Simulation summary

Mg4Pt2Ag (R-3m), Cd-on-Ag substitution (Cd(Ag)), 1 in 4 by SevenNet-l3i5 (machine-learned potential) -> energy of substitution -0.03 eV
Hf2InTe4 (P2/m), Ti-on-Hf substitution (Ti(Hf)) (site 1 of 2), 1 in 8 by PET-OMAD-S (machine-learned potential) -> energy of substitution 0.33 eV
W3SnS4Se4 (Pm), As-on-S substitution (As(S)) (site 1 of 4), 1 in 8 by HSE06+D3(BJ) -> energy of substitution 2.12 eV
In4Te2SeS (R3m), I substituting for Te (site 2 of 2), 1 in 8 by DFT (LDA) (remark: doubtful: it includes the strain energy of another functional's geometry) -> energy of substitution 0.14 eV